1. Cu₃Mg₂SbO₆ (C2/m, #12): the study of doping limits (r²SCAN+rVV10, against HSE06's band edges) p-type doping limit above the VBM -0.82 eV
2. Zn4PS2I (I-4): the study of doping limits (r²SCAN, against HSE06's band edges) p-type doping limit above the VBM 0.98 eV, n-type dopability limit below the conduction-band minimum (CBM) 1.16 eV, min(n-type doping limit below CBM, p-type doping limit above VBM) 0.98 eV
3. Bi₄O₇ (P1̄, #2): the study of doping limits (r²SCAN, against HSE06's band edges) p-type doping limit above the VBM 0.61 eV
4. KCuGeS3 (P2221): the study of doping limits (r²SCAN, against HSE06's band edges) p-type doping limit above the VBM 0.21 eV, n-type dopability limit below the conduction-band minimum (CBM) 0.73 eV
5. Cu2Ga2Al4TeS9 (P1): the study of doping limits (r²SCAN, against HSE06's band edges) p-type doping limit above the VBM 1.13 eV, n-type dopability limit below the conduction-band minimum (CBM) 0.92 eV, min(n-type doping limit below CBM, p-type doping limit above VBM) 0.92 eV
6. Se₈S (C2, #5): the study of doping limits (r²SCAN+rVV10, against HSE06's band edges) p-type doping limit above the VBM -0.50 eV
7. CsZnScTe₃ (Cmcm, #63): the study of doping limits (r²SCAN, against HSE06's band edges) p-type doping limit above the VBM -0.49 eV, n-type dopability limit below the conduction-band minimum (CBM) 0.26 eV
8. MgCd₂ZnTe₄ (I4̄, #82): the study of doping limits (r²SCAN, against HSE06's band edges) p-type doping limit above the VBM -0.08 eV, n-type dopability limit below the conduction-band minimum (CBM) -0.05 eV